Calculated properties

Crystal; Space group; Case; Theory; Result
trigonal Pt2PdSn6; P-3m1, #164; (10-10) surface, t_film = 7.9 Å; DFT (PBEsol); "average nearest-neighbor distance ⟨dNN⟩ 2.704 Å; distance between the top and bottom atomic planes of the slab 6.433 Å; minimum atomic pair distance r_min 2.612 Å"
triclinic Ag4Cu5; P-1, #2; (001) surface, t_film = 17.5 Å; DFT (r2SCAN); "average nearest-neighbor distance ⟨dNN⟩ 2.557 Å; distance between the top and bottom atomic planes of the slab 16.70 Å; minimum atomic pair distance r_min 2.449 Å"
cubic ZrIrPdAl; F-43m, #216; (110) surface, t_film = 4.5 Å; DFT (r2SCAN); "average nearest-neighbor distance ⟨dNN⟩ 2.594 Å; distance between the top and bottom atomic planes of the slab 2.390 Å; minimum atomic pair distance r_min 2.561 Å"
trigonal Ba2MgF6; P-3m1, #164; (10-10) surface, t_film = 14.9 Å; hybrid DFT (HSE06); "average nearest-neighbor distance ⟨dNN⟩ 2.155 Å; distance between the top and bottom atomic planes of the slab 13.44 Å; minimum atomic pair distance r_min 1.935 Å"
CeScSb; I4/mmm; (001) surface, 8.1 Å film; DFT (PBEsol); "average nearest-neighbor distance ⟨dNN⟩ 3.080 Å; distance between the top and bottom atomic planes of the slab 5.418 Å; minimum atomic pair distance r_min 3.032 Å"
tetragonal ZrV2B2; I4/mmm, #139; (100) surface, t_film = 5.1 Å; DFT (PBEsol); "average nearest-neighbor distance ⟨dNN⟩ 2.098 Å; distance between the top and bottom atomic planes of the slab 3.428 Å; minimum atomic pair distance r_min 1.727 Å"
monoclinic Fe3PdNi6; P21/m, #11; (001) surface, t_film = 8.2 Å; DFT (PBEsol); "average nearest-neighbor distance ⟨dNN⟩ 2.419 Å; distance between the top and bottom atomic planes of the slab 7.213 Å; minimum atomic pair distance r_min 2.316 Å"
monoclinic NbIr; P21/m, #11; (001) surface, t_film = 4.9 Å; DFT (PBEsol); "average nearest-neighbor distance ⟨dNN⟩ 2.655 Å; distance between the top and bottom atomic planes of the slab 2.615 Å; minimum atomic pair distance r_min 2.655 Å"
CoNiSn4; R-3m; (11-20) surface, 8.7 Å film; DFT (r2SCAN); "average nearest-neighbor distance ⟨dNN⟩ 2.608 Å; distance between the top and bottom atomic planes of the slab 6.694 Å; minimum atomic pair distance r_min 2.539 Å"
cubic calcium fluoride; Fm-3m, #225; (311) surface, t_film = 4.9 Å; hybrid DFT (HSE06); "average nearest-neighbor distance ⟨dNN⟩ 2.148 Å; distance between the top and bottom atomic planes of the slab 3.710 Å; minimum atomic pair distance r_min 2.099 Å"
trigonal Li2TeCl6; P-31m, #162; 2D slab, 3 layers thick; HSE06+D3; "average nearest-neighbor distance ⟨dNN⟩ 2.527 Å; vertical distance between the top and bottom atoms 14.84 Å; mean layer spacing 5.995 Å"
tetragonal Sc4TiIr5; P4/mmm, #123; (110) surface, t_film = 8.7 Å; DFT (r2SCAN); "average nearest-neighbor distance ⟨dNN⟩ 2.678 Å; distance between the top and bottom atomic planes of the slab 6.963 Å; minimum atomic pair distance r_min 2.507 Å"
hexagonal platinum ditelluride; P63mc, #186; 2D slab, 2 layers thick; r²SCAN+D3(BJ); "average nearest-neighbor distance ⟨dNN⟩ 2.687 Å; vertical distance between the top and bottom atoms 8.521 Å; mean layer spacing 5.721 Å"
tetragonal Zr8Cu; I4/mmm, #139; (100) surface, t_film = 14.2 Å; DFT (r2SCAN); "average nearest-neighbor distance ⟨dNN⟩ 2.984 Å; distance between the top and bottom atomic planes of the slab 12.41 Å; minimum atomic pair distance r_min 2.641 Å"
Ag4Cu; -; (001) film, about 9 Å thick ({111} on the underlying cubic axes), with Au for the outermost Ag; DFT (PBEsol); "average nearest-neighbor distance ⟨dNN⟩ 2.726 Å; vertical distance between the top and bottom atoms 6.990 Å; substituent–host nearest-neighbor distance in the film 2.699 Å"
trigonal NaRhS2; P-3m1, #164; (11-20) surface, t_film = 7.2 Å; DFT (r2SCAN); "average nearest-neighbor distance ⟨dNN⟩ 2.409 Å; distance between the top and bottom atomic planes of the slab 5.472 Å; minimum atomic pair distance r_min 2.256 Å"
MgLa3Al; -; thin film exposing the (001) face, thickness ≈ 11 Å, indexed as {110} in the underlying tetragonal cell, Lu substituted for the outermost La; DFT (PBEsol); "average nearest-neighbor distance ⟨dNN⟩ 3.168 Å; vertical distance between the top and bottom atoms 8.971 Å; substituent–host nearest-neighbor distance in the film 3.085 Å"
tetragonal TiWCu; P4/nmm, #129; (100) surface, t_film = 4.7 Å; DFT (r2SCAN); "average nearest-neighbor distance ⟨dNN⟩ 2.524 Å; distance between the top and bottom atomic planes of the slab 3.087 Å; minimum atomic pair distance r_min 2.410 Å"
orthorhombic strontium tellurate; Pbcn, #60; (100) surface, t_film = 8.4 Å; hybrid DFT (HSE06); "average nearest-neighbor distance ⟨dNN⟩ 1.966 Å; distance between the top and bottom atomic planes of the slab 7.785 Å; minimum atomic pair distance r_min 1.835 Å"
tetragonal terbium oxychloride; P4/nmm, #129; (100) surface, t_film = 5.8 Å; DFT (PBEsol); "average nearest-neighbor distance ⟨dNN⟩ 2.407 Å; distance between the top and bottom atomic planes of the slab 4.040 Å; minimum atomic pair distance r_min 2.161 Å"
hexagonal Pd5Zn; P-62m, #189; (10-10) surface, t_film = 4.1 Å; DFT (r2SCAN); "average nearest-neighbor distance ⟨dNN⟩ 2.624 Å; distance between the top and bottom atomic planes of the slab 2.628 Å; minimum atomic pair distance r_min 2.560 Å"
trigonal RbScHgBr6; P312, #149; (11-20) surface, t_film = 14.1 Å; hybrid DFT (HSE06); "average nearest-neighbor distance ⟨dNN⟩ 2.659 Å; distance between the top and bottom atomic planes of the slab 14.04 Å; minimum atomic pair distance r_min 2.468 Å"
Rh8Pt; -; (110) film, about 11 Å thick ({100} on the underlying cubic axes), with Co for the outermost Rh; DFT (PBEsol); "average nearest-neighbor distance ⟨dNN⟩ 2.540 Å; vertical distance between the top and bottom atoms 9.060 Å; substituent–host nearest-neighbor distance in the film 2.483 Å"
monoclinic InGaSSe; P2/m, #10; (100) surface, t_film = 9.4 Å; DFT (PBEsol); "average nearest-neighbor distance ⟨dNN⟩ 2.446 Å; distance between the top and bottom atomic planes of the slab 9.164 Å; minimum atomic pair distance r_min 2.366 Å"